{"formula": "In2Sc2S", "sg": "R-3m, No. 166", "xc": "SevenNet-l3i5 (machine-learned potential)", "remark": "without LO-TO splitting", "maximum zone-center phonon frequency (no LO-TO splitting) [1/cm]": 393}
{"formula": "GaZnIr2", "sg": "P4/mmm, No. 123", "xc": "r²SCAN", "frequency of the lowest Γ-point optical mode (negative values denote imaginary frequencies) [1/cm]": 97.57}
{"formula": "CsAgCl2", "sg": "P4/nmm", "xc": "r²SCAN+D3(BJ)+SOC", "enthalpy of formation [eV/atom]": -1.50}
{"formula": "ZnAu2Ni", "sg": "I-4m2, No. 119", "xc": "MACE-MPA-0 (machine-learned potential)", "C11 [GPa]": 139.7, "C12 [GPa]": 144.7, "C13 [GPa]": 117.2, "C33 [GPa]": 173.2, "C44 [GPa]": 35.39}
{"formula": "Pt3Rh", "sg": "Pmmm, No. 47", "xc": "vdW-DF-C09", "average DOS within approximately ±0.2 eV of the Fermi level [states/eV per atom]": 1.842}
{"formula": "Sn2Cu2Ni3Co", "sg": "Fmmm, No. 69", "case": "at 6 GPa", "xc": "HSE06", "cell volume per atom [Å³ per atom]": 12.5}
{"formula": "V2Rb2Br5Cl", "sg": "Amm2, No. 38", "xc": "HSE06", "remark": "not the ground state", "maximum site-projected spin moment [μB]": 2.508}
{"formula": "MoAu2Cu", "sg": "P4/mmm", "xc": "r²SCAN", "calculated density [g cm⁻³]": 14.97, "⟨d_NN⟩ [Å]": 2.733, "cell parameter a [Å]": 2.791, "lattice constant c [Å]": 7.878, "average distance from the Mo site to its 12 nearest neighbors [Å]": 2.841}
{"formula": "K3InI4", "sg": "I4/mmm", "case": "+3% uniaxial strain along [100]", "xc": "LDA", "strain energy E_s [meV/atom]": 4.228, "uniaxial stress (+ tensile, − compressive) [GPa]": 1.068}
{"formula": "PbCa3S4", "sg": "P4/mmm, No. 123", "case": "at 2 GPa", "xc": "r²SCAN", "cell parameter a [Å]": 4.045, "lattice constant c [Å]": 11.44, "calculated density [g cm⁻³]": 4.043, "⟨d_NN⟩ [Å]": 2.822, "minimum distance from Pb to its nearest neighbors [Å]": 2.860, "first-shell Pb bond distance (max.) [Å]": 2.931}
{"formula": "TlCs3F4", "sg": "R3m, No. 160", "xc": "PBEsol", "frequency of the lowest Γ-point optical mode (negative values denote imaginary frequencies) [1/cm]": 35.59, "direction-averaged optical dielectric constant": 2.720, "n_∞ (orientational average)": 1.649, "extraordinary minus ordinary refractive index": 0.011}
{"formula": "In2Pd3Ni", "sg": "P-3m1, No. 164", "xc": "HISS", "average DOS within approximately ±0.2 eV of the Fermi level [states/eV per atom]": 0.306}
{"formula": "SnPtPd2", "sg": "P4/mmm, No. 123", "xc": "PBEsol", "remark": "without LO-TO splitting", "maximum zone-center phonon frequency (no LO-TO splitting) [1/cm]": 201}
{"formula": "wurtzite-derived Mg2PN3", "xc": "PBEsol", "compression modulus [GPa]": 157}
{"formula": "IrRbF6", "sg": "R-3m, No. 166", "case": "in the KIrF6 lattice", "xc": "PBEsol", "maximum site-projected spin moment [μB]": 0.987}
{"formula": "AlY2N3", "sg": "Immm, No. 71", "case": "+2.4% (010) biaxial strain, out-of-plane dimension fixed", "xc": "TASK", "calculated VBM–CBM gap [eV]": 1.60}